Calculated properties

[r2SCAN+rVV10] OH-terminated amorphous HfO2 (6.7 OH nm⁻²), N atom (in C6H17HfN2O; bonded to 2 C and Hf; one of 2 alike) of the adsorbed product of the step O-Hf(NEtMe)3* + H2O → O-Hf(NEtMe)2(OH)* + HNEtMe (earlier: Hf(NEtMe)4 binds at O-H and loses NEtMe as HNEtMe), adsorbed at an areal density of 0.84/nm² (remark: one small patch, and a learned potential made the glass; the product may have lower forms): shortest N–C bond length = 1.45 Å, length of the longest nitrogen–carbon bond = 1.46 Å, nitrogen–hafnium bond length = 2.04 Å, height above the topmost non-hydrogen atom of the adsorbate-free surface = 1.4 Å